Computed values

Crystal & Space group & System & Theory & Seebeck coefficient at 900 K (doping 1e+18 per cm³) [μV/K] & Seebeck coefficient at 900 K (doping 1e+19 per cm³) [μV/K] & Seebeck coefficient at 900 K (doping 1e+20 per cm³) [μV/K] & Seebeck coefficient at 900 K (doping 1e+21 per cm³) [μV/K] \\
\hline
BiInSe3 & Cmc21 & holes & HSE06+SOC & 688 & 500 & 306 & 128 \\